[ωB97M-V/SMD//B3LYP-D4] wet-etch step in which aqueous OH⁻ breaks the Si-Ge bond of the SiGe cluster model Si(GeH3)F2-GeH3, 3 further explicit waters, etchant at 1 mol/L, associative path (remark: this method missed its lab check; the change with temperature is unreliable; rough, as its top isn't a saddle; ωB97M-V's barriers for Ge and SiGe are far above those from measured etch rates): largest free energy barrier at 80 °C measured from the reactants or any preceding minimum = 49.2 kJ mol⁻¹, log₁₀(k_TST/s⁻¹) per bond (80 °C, [etchant] = 1 M) = 5.6
[rev-vdW-DF2] reaction Ru(C2H5)Cp(CO)2* → RuCp(CO)2* + C2H5* on Ru(10-11) (remark: this method missed its lab check; further bonds break past the saddle): activation energy from the adsorbed reactant = 0.69 eV, ETS − E(gas-phase reactant) = -2.67 eV
[PBEsol] SrTiO3 (Pm-3m), cubic perovskite structure, in tension along [111], other stresses relaxed (remark: in r2SCAN the structure is unstable, or nearly so, even before it's strained): tensile Cauchy stress σ at a strain of 1% = 2.81 GPa, tensile Cauchy stress σ at a strain of 2.5% = 6.81 GPa, tensile Cauchy stress σ at a strain of 5% = 13.1 GPa, tensile Cauchy stress σ at a strain of 7.5% = 18.8 GPa, tensile Cauchy stress σ at a strain of 10% = 24.0 GPa, tensile Cauchy stress σ at a strain of 12.5% = 28.8 GPa
[a collision-limit estimate on ωB97M(2)//PBE0-D3(BJ) with Lindemann falloff] gas-phase reaction AlH2I → AlH2 + I (remark: not checked against measurements): log k upper limit (base 10, k in s⁻¹) at 300 °C and 100 Pa N2 = -20.0
[PBEsol on HSE06 geometries] monoclinic ZrO2 (P21/c), oxygen–zirconium divacancy, charge -3, spin 1/2, on the O site with 3 Zr at a mean 2.09 Å, about C1 symmetry, nucleus: Zr with 7 O at 2.06 to 2.28 Å, 3.39 Å from the atom with the most spin (remark: hardly checked against measurements for such a metal; much of the isotropic part may be the PAW potential's error; the isotropic part is numerically unsure by about 3 MHz; the orbital term is left out, and may be large; the isotropic part lacks core polarization): a_iso(⁹¹Zr) = -7.96 MHz
[r2SCAN + T-matrix and Boltzmann transport] zinc-blende AlAs (F-43m), B on Al's site, neutral, 1e20 defects/cm³ (remark: this method missed its lab check): average defect scattering rate of 0.5 THz phonons from mass contrast alone = 0.00072 ns⁻¹, average defect scattering rate of 1 THz phonons from mass contrast alone = 0.012 ns⁻¹, average defect scattering rate of 1.5 THz phonons from mass contrast alone = 0.072 ns⁻¹, average defect scattering rate of 2 THz phonons from mass contrast alone = 0.30 ns⁻¹, average defect scattering rate of 3 THz phonons from mass contrast alone = 3.0 ns⁻¹, average defect scattering rate of 4 THz phonons from mass contrast alone = 4.4 ns⁻¹
[HSE06+rVV10 on r2SCAN+rVV10 geometries] single gallium adatom on suspended monolayer SnS2 (1T polytype) without defects (remark: the same calculation in r2SCAN+rVV10 missed its lab check): Eb at the lowest-energy site, relative to the free atom (positive = bound) = 2.76 eV, penetration transition-state energy vs. free atom = 0.67 eV
[DD-PBE0 on HSE06 geometries] β-Si3N4 (P63/m), Ge on N's site, charge -2, spin 1/2, on the N site with 3 Si at a mean 1.74 Å, about Cs symmetry, nucleus: Si with 4 N at 1.72 to 1.74 Å, 4.54 Å from the atom with the most spin (remark: this charge is never the stable one; the isotropic part lacks core polarization): isotropic ²⁹Si hyperfine parameter A_iso = -60.9 MHz, axial spin-dipolar term b of the ²⁹Si A-tensor (A∥ = a_iso + 2b) = -3.57 MHz
[RPBE//rev-vdW-DF2] CH2N(CH2)NH2(ads) → CH2NCH2(ads) + NH2(ads) on Cu(111): activation energy from the adsorbed reactant = 0.78 eV
[HSE06] Si(001)/SiO2 system, Si dangling bond (backed by three Si, a model of the Pb1 centre) with added S near the interface, 0.7 Å into the Si from interface 2 (remark: one site in one model; the passivant also bonds to other atoms; this method missed its lab check): isotropic 33S hyperfine parameter at the most spin-polarized atom in charge state 0 = 6.5 MHz
[LAK on r2SCAN geometries] amorphous phase of InGaZnO4 (3 K/ps quench), O atom (bonded to 2 In, 1 Ga and 1 Zn at 1.94 to 2.35 Å), defect-free, quenched sample 5 (remark: such values missed their lab check; a learned potential made the glass): NQCC C_Q for ¹⁷O = 2.36 MHz
[r2SCAN] amorphous In-Ga-Zn oxide (In:Ga:Zn = 1:2:1), O atom (neighbours Ga at 1.85 Å (which has 3 O), Ga at 1.85 Å (4 O), Zn at 2.00 Å (4 O); 2.86 Å from the defect) at an O vacancy (charge +1; the missing O was bonded to 1 In, 2 Ga and 1 Zn; nearest metals Ga at 1.8 Å, Zn at 2.3 Å, Ga at 2.4 Å, In at 2.5 Å and Ga at 3.6 Å) (remark: a learned potential made the glass; this form is never the stable one in HSE06): integrated s spin density within the atom's PAW sphere = 0.005 electrons, np↑ − np↓ within the atomic PAW sphere = 0.063 electrons
[RPBE ΔSCF on r2SCAN+rVV10 geometries] bare (0001)-oriented cobalt surface, surface Co atom (bonded to 9 Co, and to Cl and Mo of the adsorbate; level with the adsorbate-free surface's top heavy atom; one of 4 alike) beside reacted MoCl5 (split into Cl4Mo (on Co) and Cl (on Co)), coverage 1.19 per nm² (remark: its lab check passed, but had no case like this; other products may be lower; about the mean of a spin-split line): EB(Co 2p3/2) − EB(substrate Co 2p3/2) = -0.33 eV
[r2SCAN] Cu(111)/Si-terminated 3C-SiC(111) coincidence interface containing Ag, one solute atom per 0.72 nm², matched at 13:9 surface cells, rotated by 13.9°, SiC strained by -1.4% and -1.4% (remark: not checked against measurements; an idealized interface, with no sites tried inside the SiC; the conductor would break within itself first; includes a transfer of charge that parted faces wouldn't have): E_seg^FS, solute from a bulk substitutional site in Cu to the SiC fracture surface (negative = binding) = -0.46 eV
[ωB97M-V/SMD//B3LYP-D4] splitting of SiH3-OH at its Si-O bond by HF2⁻ dissolved in water, 3 further explicit waters, etchant at 1 mol/L, associative path (remark: this method missed its lab check; no saddle was found, so a constrained structure stands in for it): electronic energy of the third transition state (Si–O bond breaking) with respect to the separated reactants = -24.7 kJ mol⁻¹
[HSE06] near-interface hydrogen interstitial in SiO2/4H-SiC(1-100), 2.9 Å into the 4H-SiC from interface 1, bonded to 1 C + 1 Si at charge +1, bonded to 3 Si at charge -1 (remark: one site in one model): integrated spin density in charge state 0 = 1 Bohr magnetons, H–C bond length, the shortest bond of the H atom, in charge state 0 = 1.085 Å, q_IAO(H), charge state 0 = 0.14 e, largest Hirshfeld atomic magnetic moment, on Si, in charge state 0 = 0.40 Bohr magnetons
[RPBE on rescaled r2SCAN geometries] WC (P-6m2), unsupported 2.98-nm-thick nanosheet with (0001) faces, made, 21 atomic layers, both faces W-terminated (remark: not checked against measurements): excess energy with respect to bulk at 0 K with metallic tungsten as the reference for surplus atoms = 0.139 eV per atom, surface energy per nominal area at 0 K (excess atoms referenced to W metal) = 3.13 J/m²
[r2SCAN-D4//ωB97X-D3(BJ)] gaseous AlF3, name: aluminium trifluoride (remark: this method's mean absolute error is over its lab check's limit): VIE = 13.86 eV
[rev-vdW-DF2] ring-closed CH(SiH2)CHCHCHCH adsorbed on the silicon-terminated (110) face of Mo5Si3: adsorbate net charge from Bader charge analysis = -1.23 e, adsorption-induced work function change at a coverage of one adsorbate per 1.01 nm² = -0.58 eV, maximum harmonic vibrational wavenumber of the adsorbate = 3094 cm-1
[ωB97M-V//ωB97X-D3(BJ)] SeCl3⁺ → SeCl2⁺ + Cl (gas phase) (remark: not checked against measurements): 0 K dissociation energy = 2.23 eV
[LDA] 8-formula-unit anatase TiO2 cell containing 1 Bi_Ti and 1 F_O, lowest arrangement found, stress-free, space group Cm, the ideal anatase cell's axes a ≤ b (remark: not checked against measurements; functionals give different space groups; the cell is polar, so this may be a frozen ferroelectric's response; includes local shifts around the defects): polarization P from ionic displacements and formal charges = 7.5 μC cm⁻²
[ωB97M-V//ωB97X-D3(BJ)] the gas-phase protolysis BCl3 + HI → BCl2I + HCl: Eckart tunnelling factor κ at 100 °C for the highest TS = 1.8, Eckart tunnelling factor κ at 200 °C for the highest TS = 1.4, Eckart tunnelling factor κ at 300 °C for the highest TS = 1.3, Eckart tunnelling factor κ at 400 °C for the highest TS = 1.2
[r2SCAN+rVV10] zinc and molybdenum co-doped AlN, rocksalt phase, at 12.5% and 4.17% of the cation sites, respectively, stress-free, one quasi-random Al40Zn6Mo2N48 cell: mean qB(Al) = 2.54 e, mean qB(Zn) = 1.22 e, mean qB(Mo) = 2.37 e, mean qB(N) = -2.37 e
[scalar-relativistic MP2] isolated Li⁰–Ir⁰ atom pair, lowest electronic state found, head-on collision, by centre-of-mass energy (remark: not checked against measurements): r_min(E = 300 eV) = 0.534 Å, r_min(E = 1000 eV) = 0.3526 Å, r_min(E = 3000 eV) = 0.2213 Å